r2SCAN+rVV10 with HSE06 band edges gives In on Cd's site in CdSc2Se4 (Fd-3m) (in the growth that favours it most) a formation energy with the Fermi level at midgap of -0.31 eV.